Compound & Space group & Method & Result \\
\hline
VMo & Pm-3m & r2SCAN & shear modulus 66 GPa \\
CsZr$_6$Te$_2$ & I4/mmm & r²SCAN+rVV10 & shear modulus 33 GPa; Young's modulus 86 GPa \\
Hf$_7$Ir$_2$N$_6$ & R-3m & r2SCAN & shear modulus 135 GPa; Young's modulus 344 GPa \\
MgZn$_4$S$_5$ & P3m1 & r2SCAN & shear modulus 31 GPa; Young's modulus 81 GPa \\
Ta$_2$V$_3$O$_{12}$ & Pbcn & r2SCAN & shear modulus 32 GPa; Young's modulus 85 GPa \\
BaYB$_{12}$ & P4/mmm & r²SCAN+rVV10 & shear modulus 118 GPa; Young's modulus 287 GPa \\
MgTaIrZn & F-43m & r2SCAN & shear modulus 67 GPa; Young's modulus 180 GPa \\
NiHf(BO3)2 & Pnn2 & r²SCAN+U & shear modulus 65 GPa; Young's modulus 169 GPa \\